Sr5Cu2O8 (I4/mmm), neutral Sr vacancy (site 1 of 2), 45-atom cell
functional: DD-RSH-CAM
calculated energy separation between the highest filled and lowest empty states: 0.544 eV
cell spin magnetic moment: 2 Bohr magnetons
maximum site-projected spin moment: 0.566 Bohr magnetons

ZrSSe (Pm, #6), Ta_Zr defect (next to 4 S and 2 Se), 1 of 8 replaced
functional: rVV10
remark: doubtful: the moment doesn't fit the electron count, so bands are partly filled on this k-mesh
calculated energy separation between the highest filled and lowest empty states: 0.000 eV

Ca2MnSnSe4 (P2/m, #10), neutral Sn_Se defect (next to 3 Ca, 1 Mn and 2 Sn), cell size N_atoms = 32
functional: DFT-PBEsol
calculated energy separation between the highest filled and lowest empty states: 0.000 eV

Ga3AlSb4 (P-4m2, #115), neutral v_Sb defect (next to 2 Al and 2 Ga), cell size N_atoms = 32
functional: r²SCAN+D4
calculated energy separation between the highest filled and lowest empty states: 0.000 eV

TiV3O8 (Pm, #6)
functional: r²SCAN0
calculated energy separation between the highest filled and lowest empty states: 3.612 eV
maximum site-projected spin moment: 0.815 Bohr magnetons

CsKPdH4 (I-4m2), neutral H vacancy, 56-atom cell
functional: PBEsol0
calculated energy separation between the highest filled and lowest empty states: 2.221 eV
cell spin magnetic moment: 1 Bohr magnetons
maximum site-projected spin moment: 0.361 Bohr magnetons

BiSBr (bismuth thiobromide) (P2_1/m, #11), neutral v_Bi defect, cell size N_atoms = 24
functional: RS-DDH
calculated energy separation between the highest filled and lowest empty states: 1.068 eV
cell spin magnetic moment: 1 Bohr magnetons
maximum site-projected spin moment: 0.247 Bohr magnetons

Cd3HgSe2Te2 (Cm, #8), S_Te defect (next to 2 Cd and 2 Hg), 1 of 8 replaced
functional: DFT-PBEsol
calculated energy separation between the highest filled and lowest empty states: 0.025 eV

WMoS2Te2 (R3m, #160), Sb_Mo defect, 1 of 4 replaced
functional: DFT-HSE06
remark: doubtful: the moment doesn't fit the electron count, so bands are partly filled on this k-mesh
calculated energy separation between the highest filled and lowest empty states: 0.000 eV
cell spin magnetic moment: 1.5 Bohr magnetons
maximum site-projected spin moment: 0.196 Bohr magnetons

K3Ni2F7 (I4/mmm), neutral F vacancy (site 2 of 3), 24-atom cell
functional: r²SCAN+rVV10
remark: not the ground state
calculated energy separation between the highest filled and lowest empty states: 0.409 eV

SrZnO2 (strontium zincate) (P3_121, #152), P_O defect, 1 of 18 replaced
functional: DFT-HSE06
calculated energy separation between the highest filled and lowest empty states: 1.530 eV
cell spin magnetic moment: 1 Bohr magnetons
maximum site-projected spin moment: 0.404 Bohr magnetons

ZnMoO4 (P2/c), Ge substituting for O (2-fold site), 12.5% Ge
functional: r²SCAN+D3(BJ)
calculated energy separation between the highest filled and lowest empty states: 0.530 eV